DFT results

1. monoclinic ordered Hf0.5Zr0.5O2 (space group P2_1/c, no. 14): DFT (PBE) energy relative to the P21 phase 33.92 meV per atom